Calculated properties

formula  symmetry  case  functional  result
YRuO₃  No. 62  +0.8% equibiaxial strain in (010)  GGA-PBEsol  longest distance from Ru to its first shell of neighbours 2.066 Å; strain normal to the (010) plane -0.778 %
YRuCu  No. 74  -1% equibiaxial strain in (001)  r²SCAN  longest distance from Ru to its first shell of neighbours 2.661 Å; strain normal to the (001) plane 1.222 %
Ti₂RuSi₂  No. 71  -  r²SCAN  longest distance from Ru to its first shell of neighbours 2.343 Å